DFT results

SCAN run on AgSbBr4 (space group P2/m), isolated sheet, 3 layers finished: electron effective mass = 0.44 mₑ
vdW-DF2 run on ordered LaCl1.5I1.5 (space group Amm2), neutral O interstitial defect, 24-atom cell, from the pure elements (remark: doubtful: it includes the strain energy of another functional's geometry) finished: E_f = -0.2 eV
RPBE run on bcc Ta finished: electronic density of states near the Fermi level (within about 0.2 eV) = 1.288 states/eV per atom, mean Fermi speed = 6.140 10⁵ m/s
PBEsol run on WMo2(001) surface (space group Fmmm), 6.7 Å film finished: electronic density of states near the Fermi level (within about 0.2 eV) = 0.939 states/eV per atom
PET-MAD-S 1.6 (machine-learned potential) run on rock-salt AlAs(001) surface, 7.9 Å film finished: surface energy = 0.5 J m-2
PBEsol run on ordered GaTe0.25Se0.25S0.5, isolated sheet finished: computed maximum gap around the Fermi energy = 1.366 eV, computed energy gap between occupied and unoccupied states = 1.366 eV
HSE06@PBE run on monoclinic GaTe (space group C2/m), sheet, 1 layer finished: valence band maximum below the vacuum level = 5.2 eV [expt.: GaTe (C2/m): ionisation energy 4.95 eV]
PBE run on TiNbN2 (space group P-6m2), neutral Nb-on-Ti antisite, 36-atom cell, from the pure elements finished: E_f = 1.0 eV
PBE+D3(BJ) run on Hf2TiS6 (space group C2/m), isolated sheet, 1 layer finished: E_form = -1.5 eV per atom
PET-OMat-S (machine-learned potential) run on ordered Zn0.75Hg0.25S (space group P-43m) finished: E_form = -0.6 eV per atom
rev-vdW-DF2 run on BN (space group Fmm2), isolated sheet, 4 layers finished: energy of cleavage = 0.4 J m-2
MS2 run on Al2Cu (space group P-3m1), Zn substituting for Al, 25% Zn finished: electronic density of states near the Fermi level (within about 0.4 eV) = 0.305 states/eV per atom
LDA run on ZnGa2O4 spinel, neutral Ga-on-Zn antisite defect, 28-atom cell (remark: doubtful) finished: total spin moment per cell = 0.000 Bohr magnetons, maximum local spin moment = 0.000 Bohr magnetons
r²SCAN run on LaPd2Sb2 (space group P4/nmm), (100) surface, 7.0 Å film (remark: doubtful: the average over energy may be far from the value at the Fermi level itself, and can even change the other way) finished: electronic density of states near the Fermi level (within about 0.2 eV) = 0.515 states/eV per atom
r²SCAN+rVV10 run on WSiC2 (space group P3m1), V substituting for W (site 2 of 2), 1 in 8 (remark: doubtful: the cells may differ in a second way, such as a distortion that only some of them made, so their differences needn't come from the stated change) finished: electronic density of states near the Fermi level (within about 0.4 eV) = 0.343 states/eV per atom
PBE run on CaMgF4 (space group P4/mmm) finished: density = 3.182 g/cm3, average nearest-neighbour interatomic distance = 2.250 angstrom, average bond length from Ca to its 8 closest atoms = 2.334 angstrom, average bond length from Mg to its 8 closest atoms = 2.234 angstrom
PBEsol run on Zr3CN2 (space group Immm) finished: E_form = -1.7 eV per atom
PBE run on TaSiC2 (space group P3m1), Al substituting for Si (site 2 of 3), 1 in 12 finished: substitutional energy = 0.5 eV
r²SCAN+D3(BJ) run on tellurantimony (Sb2Te3), isolated sheet, 2 layers finished: average nearest-neighbour interatomic distance = 3.027 angstrom, thickness between the outermost atoms = 17.71 angstrom, mean interlayer distance = 10.36 angstrom
PBE+D3(BJ) run on ordered W0.25Mo0.75SSe (space group P3m1), P substituting for Se (site 4 of 4), 8.33% P finished: computed maximum gap around the Fermi energy = 0.230 eV, computed energy gap between occupied and unoccupied states = 0.000 eV
PBE run on Ti2PtNiSi2(010) surface (space group P2_1/m), 5.6 Å film finished: electronic density of states near the Fermi level (within about 0.2 eV) = 0.972 states/eV per atom
MACE-MPA-0+D3(BJ) (machine-learned potential) run on ordered In0.5Ga0.5S, isolated sheet (remark: doubtful: the cell and its end members may not have kept one structure) finished: mixing energy relative to isostructural InS and GaS sheets = 10.60 meV atom⁻¹
PBEsol run on Ir2AlSi2(10-10) surface (space group P-3m1), 10.7 Å film finished: electron work function = 5.0 eV
PBE+U run on TiGaO3 (space group R3c) finished: net magnetization = 0.2 μB per atom
PBE+D3(BJ) run on Hf3TaSe7Te (space group P3m1), neutral Se monovacancy (site 1 of 7), 36-atom cell finished: electronic density of states near the Fermi level (within about 0.4 eV) = 0.408 states/eV per atom
PBE run on ordered In0.75Ga0.25P0.5As0.5 (space group P-4m2), Sn substituting for Ga, 1 in 4 finished: substitutional energy = 0.9 eV
r²SCAN run on β-PbO (space group Pbcm), sheet, 2 layers finished: electron effective mass = 0.42 mₑ
PBEsol run on CsCl-type RuTi(110) surface, 17.2 Å film finished: electronic density of states near the Fermi level (within about 0.2 eV) = 0.499 states/eV per atom
r²SCAN run on YAuPb (space group F-43m), (110) surface, 11.9 Å film finished: electron work function = 3.9 eV
r²SCAN run on Ni9Al2Ge(0001) surface (space group P-3m1), 6.1 Å film (remark: doubtful) finished: electron work function = 4.9 eV
WC run on Heusler TiFe2Sn (space group Fm-3m), Co substituting for Fe, 25% Co (remark: doubtful: the average over energy may be far from the value at the Fermi level itself, and can even change the other way) finished: spin polarisation near the Fermi level = 12.57 %
PBE+D3(BJ) run on TaTe2 (space group P6_3/mmc), isolated sheet, 1 layer finished: electron work function = 4.9 eV